monoclinic Ir$_2$Zn$_3$ in C2/m by DFT (r2SCAN) -> CIE L* 80, CIELAB a* 0.00, CIE b* 1, CIELAB chroma 1
orthorhombic Ba$_3$Sn$_3$Zn$_2$ in Cmcm by DFT (r2SCAN) -> CIE L* 74, CIELAB a* -1, CIE b* 5, CIELAB chroma 6
hexagonal Ni$_6$TaZn in P$\bar{6}$m2 by DFT (r2SCAN) -> CIE L* 82, CIELAB a* 2, CIE b* 2, CIELAB chroma 3
orthorhombic AlAs$_3$V$_{12}$ in Pmmm by DFT (r2SCAN) -> CIE L* 82, CIELAB a* 1, CIE b* 1, CIELAB chroma 1
V3W in Immm by DFT (r2SCAN) -> CIE L* 79, CIELAB a* 0.00, CIE b* 2, CIELAB chroma 2
tetragonal PdRhTa in I4mm by DFT (r2SCAN) -> CIE L* 74, CIELAB a* -2, CIE b* -8, CIELAB chroma 9
monoclinic Au$_2$Ca$_5$ in C2/c by DFT (r2SCAN) -> CIE L* 85, CIELAB a* -2, CIE b* 1, CIELAB chroma 2
rhombohedral CrV$_3$ in R$\bar{3}$m by DFT (r2SCAN) -> CIE L* 80, CIELAB a* 0.00, CIE b* -1, CIELAB chroma 1